zircon-type ScPO4 (I41/amd), (110) surface, 9.4 Å film
functional: GGA-PBE
ionization potential: 7.85 eV

Ga2O3 (gallium oxide), (0001) slab, thickness ~9 Å, In replacing the outermost Ga atoms
functional: HSE06@PBE
ionization potential: 6.65 eV

InAlN2 (Pna21), (100) surface, 14.3 Å film
functional: DFT-LDA
ionization potential: 5.54 eV

GeS2, neutral Ge_S center in a sheet, 36-atom supercell
functional: PBE+D3(BJ)
remark: doubtful
ionization potential: 5.68 eV

BP, (10-10) slab, slab thickness of about 8 Å
functional: RPBE
ionization potential: 5.03 eV

ScInN2 (P4/mmm), (110) surface, 11.3 Å film
functional: DFT-LDA
ionization potential: 4.08 eV

MgZnO2 (magnesium zinc oxide) (P3m1), (11-20) surface plane, slab thickness = 9.8 Å
functional: r²SCAN
ionization potential: 5.84 eV

half-Heusler PtSbY, (110) surface plane, slab thickness = 4.6 Å
functional: r²SCAN
ionization potential: 3.47 eV